* Sr₂HfPbO₆ (Pmm2): MACE-MPA-0 (machine-learned potential) frequency of the lowest Γ-point optical mode (negative values denote imaginary frequencies) -46.37 1/cm
* BiSc2F9 (Cmmm), on the lattice of YSc2F9: PBEsol frequency of the lowest Γ-point optical mode (negative values denote imaginary frequencies) -201.2 1/cm, mean high-frequency relative permittivity 2.425, static refractive index n(0) averaged over directions 1.557
* Pb2HfTiO6 (P4/mmm): PBEsol frequency of the lowest Γ-point optical mode (negative values denote imaginary frequencies) -193.9 1/cm
* Ca₃Zr₃In₂N₂ (P-4m2): PET-MAD-S 1.6 (machine-learned potential) frequency of the lowest Γ-point optical mode (negative values denote imaginary frequencies) 88.39 1/cm
* LuGaPAs (Pmm2), (010) in-plane biaxial strain of -1.6%: PET-OMat-S (machine-learned potential) frequency of the lowest Γ-point optical mode (negative values denote imaginary frequencies) 51.70 1/cm
* Al₅P₂As₃ (R3m): GFN1-xTB (tight binding) frequency of the lowest Γ-point optical mode (negative values denote imaginary frequencies) 39.22 1/cm
* TaIrCo2 (P4/mmm): PBE frequency of the lowest Γ-point optical mode (negative values denote imaginary frequencies) 122.9 1/cm
* NaLiS (P63/mmc): PET-OMAD-S+D3(BJ) (machine-learned potential) frequency of the lowest Γ-point optical mode (negative values denote imaginary frequencies) -52.04 1/cm